Calculated properties

MnOs3Al2 (space group Cmmm), at 8 GPa by DFT (LDA) -> net magnetic moment μ 0.36 μ_B/atom